Computed values

Calculations on the N–Sn complex (NAs–SnGa) in cubic gallium arsenide (charge state 0, total spin 1/2, approximate point group C3v) with DD-PBE0 on HSE06 geometries (remark: a mean over unlike nuclei or directions) yield a total spin-up minus spin-down population of the As atoms of 0.41 electrons, a total spin-up minus spin-down population of the Ga atoms of 0.22 electrons, a total spin-up minus spin-down population of the N atoms of 0.18 electrons and a total spin-up minus spin-down population of the Sn atoms of 0.18 electrons.